hexagonal BaMnO₃ in P-6m2, hexagonal by r2SCAN+U -> CBM effective mass 7.00 m_0